{"compound": "Ga2(HPO3)3", "space_group": "P63/m", "method": "r²SCAN", "computed E_g (direct) [eV]": 6.36}
{"compound": "Fm-3m Pt(111) on R-3 ZnGeO3(0001)", "method": "r2SCAN+rVV10", "shortest nearest-neighbour distance across the interface [Å]": 2.63, "interfacial dipole [eV]": 0.773}
{"compound": "gold/indium arsenide (001) stack", "method": "r²SCAN", "interface energy per unit area [J m-2]": 0.463}
{"compound": "face-centered cubic platinum (110) deposited on cubic iridium (110), fit 4", "method": "r2SCAN+rVV10", "work of separation per unit area [J m-2]": 6.08, "shortest nearest-neighbour distance across the interface [Å]": 2.73, "work function difference (film minus the substrate) [eV]": 0.458}